Computed values

| Compound | Symmetry | System | Functional | Remark | Result |
|---|---|---|---|---|---|
| VHfSi₂ | R-3m | using the HfTaSi₂ cell parameters | r²SCAN | - | average nearest-neighbour interatomic distance 2.570 Å; average nearest-neighbor distance at the 6-coordinate V site 2.521 Å |
| TaTiPb₂O₆ | I4/m | using the Ca₂TiTaO₆ cell parameters | GGA-PBEsol | - | average nearest-neighbour interatomic distance 2.068 Å; average nearest-neighbor distance at the 8-coordinate Pb site 2.645 Å |
| Fe₃LaBa₂O₉ | P-3m1 | +2% strain along the [11-20] axis, no transverse cell relaxation | LDA | - | average nearest-neighbour interatomic distance 2.078 Å; minimum distance from La to its nearest neighbors 2.616 Å; d_max from La to its first coordination shell 2.767 Å |
| Ni₃Pd₃FeMn | P-4m2 | biaxially strained by +1% in the (001) plane, cell otherwise fixed | GGA-PBEsol | - | average nearest-neighbour interatomic distance 2.562 Å; minimum distance from Mn to its nearest neighbors 2.627 Å; d_max from Mn to its first coordination shell 2.715 Å |
| Pb₃C₂Ge | P3m1 | biaxially strained by +1.5% in the (0001) plane, cell otherwise fixed | GGA-PBE | - | average nearest-neighbour interatomic distance 2.413 Å; minimum distance from C to its nearest neighbors 2.302 Å; d_max from C to its first coordination shell 2.443 Å |
| ZnGeN2 | R3m | on the lattice of ZnSiN2 | GGA-PBE | - | average nearest-neighbour interatomic distance 1.840 Å; average distance from the Ge site to its first coordination shell 1.756 Å |
| ordered W₀.₅Mo₀.₅S₂ | - | 2D sheet | GGA-PBEsol | - | average nearest-neighbour interatomic distance 2.394 Å; height difference Δz between the highest and lowest atoms 3.126 Å; a-axis lattice constant 3.144 Å; lattice parameter b 5.446 Å; average nearest-neighbor distance at the 3-coordinate S site 2.395 Å |
| NiAs-type SnPt | P6₃/mmc | -1.5% strain along the [0001] axis, no transverse cell relaxation | r²SCAN | - | average nearest-neighbour interatomic distance 2.723 Å; minimum distance from Sn to its nearest neighbors 2.746 Å; d_max from Sn to its first coordination shell 2.746 Å |
| ordered HgS₀.₅Te₀.₅ | P4/mmm | using the Eu₂STe cell parameters | GGA-PBE | - | average nearest-neighbour interatomic distance 3.109 Å; average nearest-neighbor distance at the 6-coordinate Hg site 3.111 Å |
| Al₃Ga₄ScN₈ | Pm | -3% strain along the [100] axis, no transverse cell relaxation | r²SCAN | - | average nearest-neighbour interatomic distance 1.904 Å; minimum distance from Sc to its nearest neighbors 2.000 Å; d_max from Sc to its first coordination shell 2.103 Å |
| InAl5N5As | P3m1 | on the lattice of GaAl5N5As | rVV10 | - | average nearest-neighbour interatomic distance 1.973 Å; average nearest-neighbor distance at the 3-coordinate In site 2.103 Å |
| InSbSTe₂ | R3m | using the BiSbSTe₂ cell parameters | GGA-PBEsol | - | average nearest-neighbour interatomic distance 2.917 Å; average nearest-neighbor distance at the 6-coordinate In site 2.938 Å |
| nisbite (nickel diantimonide) | - | biaxially strained by +1.6% in the (010) plane, cell otherwise fixed | r²SCAN | - | average nearest-neighbour interatomic distance 2.557 Å; minimum distance from Sb to its nearest neighbors 2.557 Å; d_max from Sb to its first coordination shell 2.911 Å |
| arsenic telluride | - | 2D sheet | GGA-PBE | - | average nearest-neighbour interatomic distance 2.733 Å; height difference Δz between the highest and lowest atoms 6.102 Å; a-axis lattice constant 4.048 Å; lattice parameter b 10.24 Å; average distance from the Te site to its first coordination shell 2.800 Å |
| beta-Ge3N4 | P63/m | +1.5% biaxial strain in the (0001) plane, other dimensions held | GGA-PBEsol | - | average nearest-neighbour interatomic distance 1.862 Å; minimum distance from N to its nearest neighbors 1.861 Å; d_max from N to its first coordination shell 1.879 Å |
| Pt2Cu3 | P-3m1 | on the lattice of Pt2Al3 | r²SCAN | - | average nearest-neighbour interatomic distance 2.540 Å; average distance from the Cu site to its first coordination shell 2.752 Å |
| SnHfZn₂O₆ | R3 | biaxially strained by +2% in the (0001) plane, cell otherwise fixed | GGA-PBEsol | doubtful: the cells may differ in a second way, such as a distortion that only some of them made, so their differences needn't come from the stated change | average nearest-neighbour interatomic distance 1.992 Å; minimum distance from Sn to its nearest neighbors 2.090 Å; d_max from Sn to its first coordination shell 2.093 Å |
| Ta₃Se₂S₄ | - | 2D sheet, using the Mo₃Se₂S₄ cell parameters | GGA-PBE | - | average nearest-neighbour interatomic distance 2.472 Å; height difference Δz between the highest and lowest atoms 3.596 Å; average nearest-neighbor distance at the 6-coordinate Ta site 2.491 Å |
| YCI | - | 2D sheet, ΔL/L0 = +4.5% along the in-plane direction orthogonal to a shortest lattice vector, other dimensions clamped | LDA | - | average nearest-neighbour interatomic distance 2.237 Å; height difference Δz between the highest and lowest atoms 6.707 Å; minimum distance from C to its nearest neighbors 1.320 Å; d_max from C to its first coordination shell 1.320 Å |
| PtV₃ | Pm-3n | using the Ti₃Pt cell parameters | GGA-PBE | - | average nearest-neighbour interatomic distance 2.595 Å; average nearest-neighbor distance at the 14-coordinate V site 2.930 Å |
| ZrMo2O8 | - | sheet, +2% biaxial strain in its plane | r²SCAN | - | average nearest-neighbour interatomic distance 1.788 Å; height difference Δz between the highest and lowest atoms 6.779 Å; minimum distance from Mo to its nearest neighbors 1.682 Å; d_max from Mo to its first coordination shell 1.807 Å |
| ordered Mg₀.₃₇₅Zn₀.₆₂₅O | P3m1 | under +4.5% shear between [11-20] and [0001] | GGA-PBEsol | - | average nearest-neighbour interatomic distance 1.969 Å; minimum distance from O to its nearest neighbors 1.959 Å; d_max from O to its first coordination shell 1.990 Å |
| ordered In₀.₆Ga₀.₄P | I-4m2 | +2.4% strain along the [100] axis, no transverse cell relaxation | GGA-PBE | - | average nearest-neighbour interatomic distance 2.503 Å; minimum distance from P to its nearest neighbors 2.433 Å; d_max from P to its first coordination shell 2.586 Å |
| Zn₂PtPd | P4/mmm | using the PdNiZn₂ cell parameters | GGA-PBE | - | average nearest-neighbour interatomic distance 2.582 Å; average nearest-neighbor distance at the 8-coordinate Pt site 2.595 Å |
| Ga8SnGeO16 | P-1 | -3% biaxial strain in the (010) plane, other dimensions held | r²SCAN | - | average nearest-neighbour interatomic distance 1.837 Å; minimum distance from Sn to its nearest neighbors 1.945 Å; d_max from Sn to its first coordination shell 2.056 Å |
| ordered GaTe₀.₅Se₀.₅ | P-3m1 | -3.6% strain along the [0001] axis, no transverse cell relaxation | PBE+D3(BJ) | - | average nearest-neighbour interatomic distance 2.502 Å; minimum distance from Se to its nearest neighbors 2.519 Å; d_max from Se to its first coordination shell 2.519 Å |
| TiHfSr₂O₆ | P4/mmm | biaxially strained by -2.4% in the (001) plane, cell otherwise fixed | GGA-PBEsol | - | average nearest-neighbour interatomic distance 2.098 Å; minimum distance from Ti to its nearest neighbors 1.892 Å; d_max from Ti to its first coordination shell 2.009 Å |
| Cr3Si-type V₃Ge | - | using the V₃Si cell parameters | r²SCAN | - | average nearest-neighbour interatomic distance 2.410 Å; average nearest-neighbor distance at the 12-coordinate Ge site 2.617 Å |
| wolframite-type iron tungstate | - | under +1.5% shear between [100] and [010] | GGA-PBEsol | - | average nearest-neighbour interatomic distance 1.893 Å; minimum distance from Fe to its nearest neighbors 2.029 Å; d_max from Fe to its first coordination shell 2.077 Å |
| ZrHfPb₂O₆ | P4/mmm | using the Pb₂HfTiO₆ cell parameters | GGA-PBEsol | - | average nearest-neighbour interatomic distance 2.170 Å; average nearest-neighbor distance at the 6-coordinate Zr site 2.014 Å |
| TaBiBa₂O₆ | P4/mmm | using the Sr₂BiTaO₆ cell parameters | r²SCAN | - | average nearest-neighbour interatomic distance 2.232 Å; average nearest-neighbor distance at the 12-coordinate Ba site 3.004 Å |
| monoclinic aluminum niobate | - | using the GaNbO₄ cell parameters | GGA-PBEsol | - | average nearest-neighbour interatomic distance 1.889 Å; average nearest-neighbor distance at the 6-coordinate Al site 1.956 Å |